{"formula": "InP", "sg": "F-43m, no. 216", "case": "interstitial Li at the P core of the 30° Shockley partial, Burgers vector 1/6⟨112⟩, line along ⟨110⟩, glide plane (111), core structure: glide set, with its core atoms paired along the line, one defect per 16.7 Å of line", "xc": "HSE06 on r²SCAN geometries", "remark": "not checked against measurements", "lowest-formation-energy charge state in the dislocation core, E_F at midgap [e]": 1, "most stable charge state in the bulk with the Fermi level at mid-gap [e]": 1}
{"formula": "an extra Mn atom in porous organosilicate glass (SiCOH) with two methyl groups to three Si", "case": "Fermi level at mid-gap", "xc": "r²SCAN", "remark": "not checked against measurements; the glass is a bond-switching model; a higher charge may be more stable; no lower charge was tried", "q of the most stable charge state [e]": 0.00}
{"formula": "SiC", "sg": "P63mc, no. 186", "case": "interstitial B at the C core of the basal 90° Shockley partial, 4H polytype, Burgers vector 1/3⟨1-100⟩, line along ⟨11-20⟩, glide plane (0001), core structure: glide set, with the single-period reconstruction, one defect per 12.3 Å of line", "xc": "HSE06 on r²SCAN geometries", "remark": "not checked against measurements", "lowest-formation-energy charge state in the dislocation core, E_F at midgap [e]": -1, "most stable charge state in the bulk with the Fermi level at mid-gap [e]": 1, "core-site defect level (+1/-1) above bulk E_v [eV]": 1.54, "(+3/+2) transition level above the bulk valence band maximum for the defect in bulk material [eV]": 1.02, "(+2/+1) transition level above the bulk valence band maximum for the defect in bulk material [eV]": 1.48, "(+1/-1) transition level above the bulk valence band maximum for the defect in bulk material [eV]": 2.61}
{"formula": "interstitial Ni in amorphous Y2O3", "case": "Fermi level at mid-gap", "xc": "r²SCAN", "remark": "not checked against measurements; a learned potential made the glass", "q of the most stable charge state [e]": 1}
{"formula": "Si", "sg": "Fd-3m", "case": "Mn on Si's site at the 90° Shockley partial, Burgers vector 1/6⟨112⟩, line along ⟨110⟩, glide plane (111), core structure: glide set, with the double-period reconstruction, one defect per 15.4 Å of line", "xc": "HSE06 on r²SCAN geometries", "remark": "not checked against measurements", "lowest-formation-energy charge state in the dislocation core, E_F at midgap [e]": -1, "most stable charge state in the bulk with the Fermi level at mid-gap [e]": 0.00, "core-site defect level (0/-1) above bulk E_v [eV]": 0.44, "(+1/0) transition level above the bulk valence band maximum for the defect in bulk material [eV]": 0.26, "(0/-1) transition level above the bulk valence band maximum for the defect in bulk material [eV]": 0.61, "(-1/-2) transition level above the bulk valence band maximum for the defect in bulk material [eV]": 1.00}
{"formula": "interstitial Sn in amorphous Ta2O5", "case": "Fermi level at mid-gap", "xc": "PBEsol on r²SCAN geometries", "remark": "not checked against measurements; a learned potential made the glass", "q of the most stable charge state [e]": 2}
{"formula": "an extra Mo atom in amorphous Sc2O3", "case": "Fermi level at mid-gap", "xc": "HSE06 on r²SCAN geometries", "remark": "not checked against measurements; a learned potential made the glass", "q of the most stable charge state [e]": 4}
{"formula": "an extra Zn atom in amorphous Nb2O5", "case": "Fermi level at mid-gap", "xc": "DD-PBE0 on r²SCAN geometries", "remark": "not checked against measurements; a learned potential made the glass", "q of the most stable charge state [e]": 2}